DFT results

hexagonal PuAl3 (space group P63/mmc, #194) | r²SCAN | formation energy: -0.38 eV/atom; vs experimental value: formation enthalpy = -35.4 kcal/mol (298 K)